monoclinic sodium palladium chloride Na2PdCl6 [P21/c] / r2SCAN meta-GGA / electron effective mass along b 2.0 m_0 / m_e* at 6° from [10−1] 3.1 m_0 / electron effective mass m* along a direction tilted 25° from the reciprocal axis a* 3.3 m_0
monoclinic sodium strontium uranium bromide Na2SrUBr8 [P2/m] / r²SCAN+U / m_e* at 4° from [101] 6.6 m_0 / m_e* at 7° from [10−1] 34 m_0 / electron effective mass along b 36 m_0
monoclinic sodium copper thorium sulfide Na2Cu2ThS4 [C2/m] / r2SCAN meta-GGA / conduction-band effective mass along c 0.51 m_0 / electron effective mass along b 0.76 m_0 / effective electron mass along a* 12 m_0
monoclinic barium thulium fluoride BaTmF5 [C2/c] / r2SCAN meta-GGA / electron effective mass along b 0.60 m_0 / effective electron mass along a* 0.65 m_0 / conduction-band effective mass along c 0.72 m_0